1. ordered Al0.5Ga0.5Pt in I4/mmm, no. 139: GGA-PBEsol frequency of the lowest Γ-point optical mode (negative values denote imaginary frequencies) 78.13 cm-1
2. Ag2Al2S3Se in C2, no. 5: M06-SX calculated energy band gap 3.12 eV
3. CsK2Cu3As2 in R-3m, at 4 GPa: r2SCAN+SOC volume 23.2 Å³ per atom
4. magnesium scandium carbide Mg2Sc6C in Fm-3m, no. 225: HSE bulk modulus 63 GPa
5. Ga2AsTe in R-3m: r²SCAN (remark: without LO-TO splitting) maximum zone-center phonon frequency (no LO-TO splitting) 179 cm-1
6. Sr2AuAs in R3m: GGA-PBEsol (remark: doubtful: the gap is so narrow that the bands may be inverted) electron effective mass m* 0.38 mₑ
7. intermetallic ScHfCu4 in P4/mmm, no. 123: GGA-PBEsol DOS near EF (about ±0.2 eV) 0.432 states/eV per atom, VRH shear modulus G 48.21 GPa, Young's modulus E in the Hill approximation 128.9 GPa, second-order elastic constant C11 152.6 GPa, second-order elastic constant C12 125.8 GPa, second-order elastic constant C13 105.2 GPa
8. BeMgCd2Te3Se in Cm, no. 8: GGA-PBEsol formation energy -0.52 eV/atom
9. barium magnesium zinc oxide Ba6MgZnO8 in R32, no. 155: DFT-LDA (remark: doubtful: it includes the strain energy of another functional's geometry) formation energy -2.62 eV/atom
10. hafnium tin selenide HfSnSe4 in P2/m, no. 10: rVV10 DOS near EF (about ±0.4 eV) 0.349 states/eV per atom, ΔE_mix vs. P-3m1 SnSe2 and P-3m1 HfSe2 48.14 meV per atom
11. intermetallic Ca2Pt2Ga in C2/m, no. 12: r²SCAN unit-cell parameter a 7.050 Å, b 8.870 Å, unit-cell parameter c 4.199 Å, D_calc 8.495 g cm⁻³, mean NN distance 2.751 Å, average distance from Ca to its 15 nearest neighbors 3.329 Å
12. AlAsSiSe in P3m1, no. 156: MACE-MPA-0+D3(BJ) (machine-learned potential) frequency of the lowest Γ-point optical mode (negative values denote imaginary frequencies) 64.60 cm-1
13. CuAgCdSiS2Te2 in C2: GGA-PBEsol formation energy -0.27 eV/atom
14. lead manganese fluoride PbMnF6 in R-3, no. 148, on the lattice of PbReF6: r²SCAN (remark: doubtful: it relaxed to a cell whose proportions differ from the given one's by over 8%) frequency of the lowest Γ-point optical mode (negative values denote imaginary frequencies) 78.68 cm-1
15. cesium rubidium palladium chloride CsRbPdCl4 in Pmmm, no. 47: HSE volume 36.3 Å³ per atom
16. ZnCd4SSe4 in Imm2, no. 44, +3% shear strain between [100] and [010]: GGA-PBEsol calculated smallest direct gap 0.577 eV
17. Fe5Ru in Cmmm: v2-sregTM magnetic moment per atom 2.16 μB/atom
18. silver indium gallium telluride Ag2InGaTe4 in I-4, no. 82, at 8 GPa: GGA-PBEsol frequency of the lowest Γ-point optical mode (negative values denote imaginary frequencies) -25.55 cm-1
19. HfTiN2O in I4mm, no. 107: r²SCAN formation energy -2.35 eV/atom
20. Sc2YAl2N5 in R-3m: HSE calculated smallest direct gap 2.546 eV, orientationally averaged effective hole mass (harmonic average) 0.440 mₑ
21. rhodium gallium sulfide RhGaS in Pmn2_1, no. 31: r²SCAN (remark: doubtful) electron effective mass m* 0.71 mₑ
22. RbClF6 in R-3m, no. 166: TM formation energy -1.26 eV/atom
23. M'-YTaO4, -1.5% biaxial strain in the (010) plane: GGA-PBEsol (remark: without LO-TO splitting) maximum zone-center phonon frequency (no LO-TO splitting) 815 cm-1 [experiment: unstrained YTaO4 (M' (modified monoclinic), P2/c): highest zone-centre phonon 818 cm⁻¹ (powder, Raman-active modes only, Raman spectroscopy)]
24. Mg3Au2Zn in Cmmm: HSE DOS near EF (about ±0.2 eV) 0.251 states/eV per atom